Calculated properties

Task: estimate the r2SCAN meta-GGA result for CsNaPuF6 (space group No. 163).
Answer: electron density-of-states effective mass 23 m0, conduction band effective density of states Nc at 300 K 2.8e+21 cm^-3, gap to the next-higher conduction band in the same spin channel 0.00 eV, absolute energy difference between the majority- and minority-spin conduction band edges 0.94 eV, hole density-of-states effective mass 26 m0 and Nv at 300 K 3.4e+21 cm^-3